crystal  symmetry  theory  result
Ga4InIrLa  P4/mmm  DFT-r2SCAN  electron occupation of the 4p subshell per gallium atom 1.9; centroid of the occupied Ga 4p PDOS (EF = 0) -3.51 eV
Ge2In6Ir  P-62m  DFT-r2SCAN  volume per atom 22.1 A^3/atom
Zr6C2ON3  C2/m  DFT-r2SCAN  volume per atom 12.4 A^3/atom
Cl5Cs2GeNa  Cmc21  r²SCAN+rVV10  convex hull distance ΔE_hull 67 meV/atom; cohesive energy 3.30 eV/atom; mass density 3.19 g/cm^3
ErK3O12S3  Pc  DFT-r2SCAN  effective mass of holes at 7° to the c-axis 43 mₑ
CePa9O20  P-1  DFT-r2SCAN  ħω_p 0.27 eV; rms band velocity at the Fermi level 0.61 ×10⁵ m/s; ρ·λ 456 ×10⁻¹⁶ Ω m²; minimum plasma energy ħω_p 0.14 eV; largest principal value of ωp 0.38 eV; resistivity scaling figure of merit ρλ for the best axis 251 ×10⁻¹⁶ Ω m²
rock-salt indium monophosphide  Fm-3m  DFT-r2SCAN  In 5s PDOS at EF (states/eV/In atom) 0.082; In 5p PDOS at EF (states/eV/In atom) 0.085; P 3p PDOS at EF (states/eV/P atom) 0.91
BaMg2PtSi  I4mm  DFT-r2SCAN  absorptive part of the interband relative permittivity at 3 eV 12; absorptive part of the interband relative permittivity at 5 eV 4.6
Cu3Y2Zn  Cm  DFT-r2SCAN  ρλ product along the least favorable axis 20.1 ×10⁻¹⁶ Ω m²
GeIn3Na2  Cm  DFT-r2SCAN  ħω_p 3.72 eV; rms band velocity at the Fermi level 7.51 ×10⁵ m/s; ρ·λ 27.5 ×10⁻¹⁶ Ω m²; minimum plasma energy ħω_p 3.16 eV; largest principal value of ωp 4.32 eV; resistivity scaling figure of merit ρλ for the best axis 20.6 ×10⁻¹⁶ Ω m²
Cl6NpSe4  P-1  r²SCAN+rVV10  magnetization M 0.27 μ_B/atom
MgNi3Ti2  P4/mmm  DFT-r2SCAN  log-log slope of magnetic moment versus volume 0.94; K 121 GPa
C18H20Cl6N2Si2  P-1  r²SCAN+rVV10  C45 -2.9 GPa; C46 -0.9 GPa; C56 -1.7 GPa
Zn4Ga2Al  R-3m  DFT-r2SCAN  electron occupation of the 3p subshell per aluminum atom 2.6; centroid of the occupied Al 3p PDOS (EF = 0) -4.56 eV
CoGaNiV  I-4m2  r²SCAN with spin–orbit coupling  MAE per unit volume -0.18 MJ/m³; magnetocrystalline energy -0.017 meV per magnetic atom; magnetization due to electron spin 0.72 T
Pd3Cu3In2  Pmmm  DFT-r2SCAN  electron occupation of the 5p subshell per indium atom 2.2; centroid of the occupied In 5p PDOS (EF = 0) -4.06 eV